formula, system, method, remark, result
amorphous In-Ga-Zn-O (In:Ga:Zn = 1:2:1), pristine, HSE06 on r2SCAN geometries, such values missed their lab check; a learned potential made the glass, "mean absolute ¹⁷O quadrupolar coupling constant C_Q averaged over 8 quenched samples 4.29 MHz; ¹⁷O NMR quadrupolar coupling C_Q (mean absolute value, minimum over 8 melt-quench models) 4.10 MHz; mean absolute C_Q(¹⁷O), max. of 8 quenched samples 4.52 MHz; 1σ spread of the average magnitude of the ¹⁷O nuclear quadrupole coupling constant (C_Q) over 8 quenched structures 0.16 MHz; mean size of the quadrupole coupling C_Q of ⁶⁷Zn, mean over 8 quenched samples 23.2 MHz; lowest average absolute ⁶⁷Zn quadrupole coupling constant C_Q of 8 quenched models 18.4 MHz"
Ga₂O₃ in the amorphous state, "108 O atoms, sample 5, generated by quenching, no defect introduced", r2SCAN with semicore states, such values missed their lab check; a learned potential made the glass, "avg. ¹⁷O QCC magnitude (C_Q, all sites) 5.19 MHz; average magnitude of C_Q(¹⁷O) for the 6 O atoms bonded to 2 metals 5.42 MHz; average magnitude of C_Q(¹⁷O) for the 94 O atoms bonded to 3 metals 5.39 MHz; average magnitude of C_Q(¹⁷O) for the 8 O atoms bonded to 4 metals 2.67 MHz"
amorphous indium gallium oxide with an atomic In:Ga ratio of 2:1, "108 O atoms, sample 5, generated by quenching, no defect introduced", LAK on r2SCAN geometries, such values missed their lab check; a learned potential made the glass, "avg. ¹⁷O QCC magnitude (C_Q, all sites) 3.21 MHz; average magnitude of C_Q(¹⁷O) for the 47 O atoms bonded to 3 metals 4.44 MHz; average magnitude of C_Q(¹⁷O) for the 61 O atoms bonded to 4 metals 2.26 MHz"
amorphous In-Ga-Zn oxide (In:Ga:Zn = 4:1:1), "102 O atoms, defect-free, quenched sample 6", LAK on r2SCAN geometries, such values missed their lab check; a learned potential made the glass, "avg. ¹⁷O QCC magnitude (C_Q, all sites) 3.07 MHz; average magnitude of C_Q(¹⁷O) for the 39 O atoms bonded to 3 metals 4.25 MHz; average magnitude of C_Q(¹⁷O) for the 60 O atoms bonded to 4 metals 2.37 MHz; average magnitude of C_Q(¹⁷O) for the 3 O atoms bonded to 5 metals 1.82 MHz"
amorphous In-Ga-Zn oxide (In:Ga:Zn = 3:1:1), defect-free, r2SCAN, such values missed their lab check; a learned potential made the glass, "mean absolute ¹⁷O quadrupolar coupling constant C_Q averaged over 8 quenched samples 3.35 MHz; ¹⁷O NMR quadrupolar coupling C_Q (mean absolute value, minimum over 8 melt-quench models) 3.06 MHz; mean absolute C_Q(¹⁷O), max. of 8 quenched samples 3.56 MHz; 1σ spread of the average magnitude of the ¹⁷O nuclear quadrupole coupling constant (C_Q) over 8 quenched structures 0.16 MHz; mean size of the quadrupole coupling C_Q of ⁶⁷Zn, mean over 8 quenched samples 22.2 MHz; lowest average absolute ⁶⁷Zn quadrupole coupling constant C_Q of 8 quenched models 19.4 MHz"
amorphous Ga-Zn oxide (Ga:Zn = 1:5), "78 O atoms, defect-free, quenched sample 3", LAK on r2SCAN geometries, such values missed their lab check; a learned potential made the glass, "avg. ¹⁷O QCC magnitude (C_Q, all sites) 2.77 MHz; average magnitude of C_Q(¹⁷O) for the 16 O atoms bonded to 3 metals 4.24 MHz; average magnitude of C_Q(¹⁷O) for the 60 O atoms bonded to 4 metals 2.38 MHz"
amorphous indium gallium oxide with an atomic In:Ga ratio of 1:5, "108 O atoms, sample 3, generated by quenching, no defect introduced", LAK on r2SCAN geometries, such values missed their lab check; a learned potential made the glass, "avg. ¹⁷O QCC magnitude (C_Q, all sites) 4.87 MHz; average magnitude of C_Q(¹⁷O) for the 3 O atoms bonded to 2 metals 5.24 MHz; average magnitude of C_Q(¹⁷O) for the 97 O atoms bonded to 3 metals 5.02 MHz; average magnitude of C_Q(¹⁷O) for the 8 O atoms bonded to 4 metals 2.87 MHz"